CoCuAl2 (Fm-3m, cubic)
functional: r²SCAN
net magnetic moment μ: 0.0 μB per atom

Sr8Ti7GeO24 (Pm-3m, cubic)
functional: r²SCAN
net magnetic moment μ: 0.0 μB per atom

ThC (P63/mmc)
functional: r²SCAN
net magnetic moment μ: 0.0 μB per atom

Li2Ca9Sn3O4 (Cmmm, orthorhombic)
functional: r²SCAN+rVV10
net magnetic moment μ: 0.0 μB per atom

Co5Pt6Si (P4/mmm, tetragonal)
functional: r²SCAN
remark: the magnetic order is undecided
net magnetic moment μ: 1.0 μB per atom

YNi4Ga (Cmmm, orthorhombic)
functional: r²SCAN
net magnetic moment μ: 0.0 μB per atom

Ba4Fe3Cr(SO4)8 (P1)
functional: r²SCAN+U
net magnetic moment μ: 0.0 μB per atom

NaAgAl2F8 (P21/c, monoclinic)
functional: HSE06
net magnetic moment μ: 0.0 μB per atom

Ag2CdSiSeS3 (Cm, monoclinic)
functional: r²SCAN
net magnetic moment μ: 0.0 μB per atom

Na4YNbO6 (C2, monoclinic)
functional: PBEsol
net magnetic moment μ: 0.0 μB per atom

YFe2O5 (Pmmn, orthorhombic)
functional: r²SCAN+U
net magnetic moment μ: 0.0 μB per atom

TeS (P3221, trigonal)
functional: r²SCAN+rVV10
net magnetic moment μ: 0.0 μB per atom